CaLaNi10 (space group #191)
functional: DFT-r2SCAN
formation energy: -0.16 eV/atom

ScWO4 (space group C2/m)
functional: r²SCANh
formation energy: -2.84 eV/atom

MgZr3Nb6 (space group #99)
functional: DFT-r2SCAN
formation energy: 0.04 eV/atom

CsTlO2 (space group #160)
functional: DFT-r2SCAN
formation energy: -1.03 eV/atom

RbNaSrBr4 (space group #74)
functional: DFT-r2SCAN
formation energy: -2.07 eV/atom

RbCuCoS2 (space group #119)
functional: DFT-r2SCAN
formation energy: -0.75 eV/atom

K3NCl6 (space group P3)
functional: DFT-r2SCAN
formation energy: -1.33 eV/atom

Cs4NiAl3O8 (space group P-4)
functional: DFT-r2SCAN
formation energy: -2.35 eV/atom

RbScOsO6 (space group #149)
functional: DFT-r2SCAN
formation energy: -1.92 eV/atom

CrMnFe4As2 (space group P4/nmm)
functional: DFT-r2SCAN
formation energy: -0.16 eV/atom

MgBeF4 (space group #63)
functional: r²SCAN0
formation energy: -3.72 eV/atom

RbRuTeO6 (space group #74)
functional: DFT-r2SCAN
formation energy: -1.30 eV/atom